First-principles data

magnesium palladium copper oxide MgPdCuO4 (No. 74), neutral magnesium-on-palladium antisite, supercell size: 28 atoms
functional: vdW-DF
remark: doubtful: the run may have ended in a false, metastable or unconverged electronic or spin state
total spin magnetic moment of the cell: 0.008 Bohr magnetons
largest on-site spin moment: 0.002 Bohr magnetons

W2TiVO8 (P2/m), neutral O vacancy (next to 2 Ti and 1 W), 24-atom cell
functional: HSE12s
remark: not the ground state
total spin magnetic moment of the cell: 8 Bohr magnetons
largest on-site spin moment: 1.952 Bohr magnetons

Mg2Zn4S5Te (No. 143), indium replacing magnesium (4-fold site), 1 in every 6 substituted
functional: PBEsol+U
total spin magnetic moment of the cell: 0.925 Bohr magnetons
largest on-site spin moment: 0.242 Bohr magnetons

scandium vanadium oxide Sc3VO6 (No. 148), hafnium replacing vanadium (site 2 of 2), 1 in every 4 substituted
functional: r2SCAN meta-GGA
total spin magnetic moment of the cell: 7 Bohr magnetons
largest on-site spin moment: 1.994 Bohr magnetons

ScBiSb2Te6 (No. 8), neutral antimony monovacancy (site 1 of 2), supercell size: 30 atoms
functional: PBEsol0
remark: doubtful
total spin magnetic moment of the cell: 1 Bohr magnetons
largest on-site spin moment: 0.122 Bohr magnetons

Pb7SSe4Te2 (I4mm), neutral Se vacancy (site 4 of 4), 28-atom cell
functional: AM05
total spin magnetic moment of the cell: 0.000 Bohr magnetons
largest on-site spin moment: 0.000 Bohr magnetons

ReCl2Br2 (No. 71), neutral bromine interstitial, supercell size: 30 atoms
functional: DFT-LDA
total spin magnetic moment of the cell: 1 Bohr magnetons
largest on-site spin moment: 0.735 Bohr magnetons

HfPtSi (Pnma), Fe substituting for Pt, 1 in 8
functional: DFT (PBEsol)
remark: doubtful: the moment doesn't fit the electron count, so bands are partly filled on this k-mesh
total spin magnetic moment of the cell: 1.099 Bohr magnetons
largest on-site spin moment: 0.781 Bohr magnetons